Calculated properties

| compound | symmetry | system | method | remark | result |
|---|---|---|---|---|---|
| a-SiO₂/a-InGaZnO₄ stack (model 2) | - | In atom (bonded to 6 O at 2.01 to 2.48 Å; 1.6 Å from the defect's centre; 2.5 Å into the amorphous InGaZnO4 from the interface) at a Ga vacancy with added H (charge 0; 1.3 Å into the amorphous InGaZnO4 from the interface) in a stack | r2SCAN ΔSCF on HSE06 geometries | atoms' shifts narrowly missed their lab check; one small model of the interface; includes a wider rearrangement of the stack; atoms move off their sites | In 3d BE shift vs. the same atom without the defect -0.77 eV |
| amorphous InGaZnO_x (In/Ga/Zn molar ratio 2/1/1) | - | In atom (neighbours O at 2.07, 2.15, 2.15, 2.17, 2.20 and 2.23 Å; nearest metal Zn at 2.86 Å), non-defective cell, melt-quench realization 8 | HSE06 ΔSCF on r2SCAN geometries | not checked against measurements; a learned potential made the glass | In 3d chemical shift in binding energy, referenced to the average of all In sites in the defect-free film -0.62 eV |
| amorphous InGaZnO_x (In/Ga/Zn molar ratio 3/1/1) | - | In atom (with a share of the trapped electrons; neighbours O at 2.15, 2.15, 2.21, 2.26 and 2.29 Å; nearest metal Ga at 3.02 Å; 2.08 Å from the defect) at an O vacancy (charge 0; the missing O was bonded to 4 In; nearest metals In at 1.8 Å, In at 2.1 Å, In at 2.4 Å, In at 2.6 Å and In at 3.8 Å) | r2SCAN ΔSCF | not checked against measurements; a learned potential made the glass | In 3d chemical shift in binding energy, referenced to the average of all In sites in the defect-free film -0.08 eV |
| amorphous InGaZnO4 | - | In atom (with a share of the trapped electrons; neighbours O at 2.17, 2.22 and 2.23 Å; nearest metal Zn at 2.58 Å; 1.42 Å from the defect) at an O vacancy with one H 2.7 Å away (charge -1; as H on metal; the missing O was bonded to 1 In and 3 Zn; the metals nearest to the vacant site are In at 1.4 Å, Zn at 2.2 Å, Zn at 2.4 Å, Zn at 3.0 Å and In at 3.2 Å) | HSE06 ΔSCF on r2SCAN geometries | not checked against measurements; a learned potential made the glass; metals trap two of the electrons, and in HSE06 such forms are almost never as stable as charge +1; includes a lasting rearrangement of the glass; without the cell's charged background, about 0.2 eV higher per unit of positive charge | In 3d chemical shift in binding energy, referenced to the average of all In sites in the defect-free film -0.35 eV |
| β-gallium(III) oxide | C2/m | indium–indium complex (In_{Ga}–In_{Ga}), charge 0, on the Ga site with 6 O at 1.94 to 2.07 Å, atom: In with 6 O at 2.07 to 2.21 Å, part of the defect | PBEsol ΔSCF on r2SCAN geometries | such values missed their lab check, which had only other elements | In 3d core-level shift with respect to In_Ga in the 0 charge state 0.02 eV |
| non-crystalline In-Zn oxide of metal composition In:Zn = 2:1 | - | In atom (neighbours O at 2.01, 2.07, 2.12, 2.17 and 2.40 Å; nearest metal In at 2.93 Å; 2.29 Å from the defect) at an O vacancy (charge +2; the missing O was bonded to 3 In; nearest metals In at 2.3 Å, In at 2.3 Å, In at 2.4 Å, Zn at 3.1 Å and In at 3.6 Å) | r2SCAN ΔSCF | not checked against measurements; a learned potential made the glass; without the cell's charged background, about 0.2 eV higher per unit of positive charge | In 3d chemical shift in binding energy, referenced to the average of all In sites in the defect-free film 0.08 eV |
| non-crystalline In-Ga oxide of metal composition In:Ga = 1:2 | - | In atom (with a share of the trapped electrons; neighbours O at 2.06, 2.12, 2.36 and 2.36 Å; nearest metal Ga at 2.60 Å; 3.05 Å from the defect) at interstitial H (charge -1; as a hydroxyl; nearest metals Ga at 2.5 Å, Ga at 2.6 Å, In at 2.8 Å, In at 3.0 Å and In at 3.1 Å) | LAK ΔSCF on r2SCAN geometries | not checked against measurements; a learned potential made the glass; metals trap two of the electrons, and in HSE06 such forms are almost never as stable as charge +1; includes a lasting rearrangement of the glass; without the cell's charged background, about 0.2 eV higher per unit of positive charge | In 3d chemical shift in binding energy, referenced to the average of all In sites in the defect-free film -0.29 eV |
| amorphous In2O3 | - | In atom (with a share of the trapped electrons; neighbours O at 2.09, 2.13, 2.27 and 2.29 Å; nearest metal In at 2.82 Å; 2.5 Å from the defect) at interstitial H (charge -1; as a hydroxyl; nearest metals In at 2.5 Å, In at 2.6 Å, In at 2.8 Å, In at 2.9 Å and In at 3.3 Å) | r2SCAN ΔSCF | not checked against measurements; a learned potential made the glass; it may ionize in a larger cell; metals trap two of the electrons, and in HSE06 such forms are almost never as stable as charge +1; without the cell's charged background, about 0.2 eV higher per unit of positive charge | In 3d chemical shift in binding energy, referenced to the average of all In sites in the defect-free film -0.21 eV |